Calculated properties

crystal & space group & case & functional & remark & top zone-centre optical mode [cm-1] \\
\hline
Li$_{2}$BaTe$_{2}$ & I4/mmm, #139 & - & PBEsol & without LO-TO splitting & 347 \\
MoPt$_{5}$ & Cmmm, #65 & at the lattice parameters of FePt$_{5}$ & PBEsol & without LO-TO splitting & 217 \\
AgTlS2 & P-4m2 & - & r2SCAN & without LO-TO splitting & 258 \\
cobalt monoboride & Pnma, #62 & (001) biaxial strain, ε$_{∥}$ = +1.6%, ε$_{⊥}$ = 0 & PBEsol & without LO-TO splitting & 677 \\
Zr3NiO & Cmcm & -0.75% biaxial strain in the (010) plane & PBEsol & without LO-TO splitting & 436 \\
ZnIr$_{2}$Se$_{4}$ & Fd$\bar{3}$m, #227 & - & PET-OMAD-S (machine-learned potential) & without LO-TO splitting & 249 \\
Ga$_{5}$Al$_{3}$N$_{7}$Sb & P3m1, #156 & - & PBEsol & without LO-TO splitting & 805 \\
ordered Ge$_{0.2}$Si$_{0.8}$C & Cm, #8 & - & PBEsol & without LO-TO splitting & 907 \\
BaAsF & Cmcm, #63 & biaxially strained by -1% in the (001) plane & PET-MAD-S 1.6 (machine-learned potential) & without LO-TO splitting & 251 \\
ScPdAg & Cmcm, #63 & under +4.5% shear between [010] and [100] & PBEsol & without LO-TO splitting & 250 \\
SnSiC & Cm, #8 & - & HSE06 & without LO-TO splitting & 1015 \\
calcium silicon nitride & I$\bar{4}$2d, #122 & - & PET-MAD-S 1.6 (machine-learned potential) & without LO-TO splitting & 905 \\
In4AlAs3Sb2 & R3m & +0.75% biaxial strain in the (0001) plane & PBEsol & without LO-TO splitting & 304 \\
KGeSb & P6$_{3}$mc, #186 & - & PBEsol & without LO-TO splitting & 218 \\
Ca$_{3}$PbF$_{8}$ & Pm$\bar{3}$m, #221 & biaxially strained by +0.8% in the (001) plane & r2SCAN & without LO-TO splitting & 392 \\
InP3Sb4 & Cm & on the lattice of InB3Sb4 & r2SCAN & without LO-TO splitting & 466 \\
B$_{3}$As$_{2}$Sb & P3m1, #156 & - & PET-OMAD-S (machine-learned potential) & without LO-TO splitting & 679 \\
ZrTeS$_{4}$ & P2/m, #10 & under +3.6% shear between [100] and [010] & r2SCAN+D3(BJ) & without LO-TO splitting & 318 \\
BaClBr & Pnma & - & r2SCAN & without LO-TO splitting & 165 \\
CrB-type nickel monoboride & - & under +4.5% shear between [010] and [100] & BEEF-vdW & without LO-TO splitting & 794 \\
In$_{3}$Se$_{2}$SF$_{3}$ & R32, #155 & - & PET-MAD-S 1.6+D3(BJ) (machine-learned potential) & without LO-TO splitting & 388 \\
Au$_{2}$SnSb & R$\bar{3}$m, #166 & biaxially strained by -0.75% in the (11$\bar{2}$0) plane & HSE06 & without LO-TO splitting & 123 \\
Hg$_{4}$Zn$_{2}$S$_{3}$Se$_{3}$ & P3m1, #156 & - & MACE-MPA-0 (machine-learned potential) & without LO-TO splitting & 283 \\
CdMg2S3 & I-4m2 & - & PBEsol & without LO-TO splitting & 369 \\